{"compound": "Li4MnFe3(BO3)4", "space_group": "P1", "method": "r2SCAN+U", "me* [m₀]": 1.20}
{"compound": "CuMg30TiO32", "space_group": "#123", "method": "r2SCAN+U", "me* [m₀]": 22.00}